Crystal & Case & Method & Remark & Calculated gap of the thin slab with its surface states (before the step) [eV] & Highest occupied level of the slab (before the step, relative to vacuum) [eV] & Lowest unoccupied level of the slab (before the step, relative to vacuum) [eV] & Calculated gap of the thin slab with its surface states (at the transition state) [eV] \\
\hline
Si(100)-(2×1), with one OH and one H on each dimer, and every OH on the same side of the row & reaction O-H* + O-Zr(C5H5)(NMe2)2* → (O)2Zr(C5H5)(NMe2)* + HNMe2 (later ligand exchange; following O-H* + ZrCp(NMe2)3 → O-Zr(C5H5)(NMe2)2* + HNMe2; the grafted Zr is bonded to one O of the surface), 1.18 nm² cell & HSE06-D3(BJ)//r²SCAN+rVV10 & its k-points omit Γ, so the gap may be too wide & 1.98 & -4.70 & -2.72 & 1.92 \\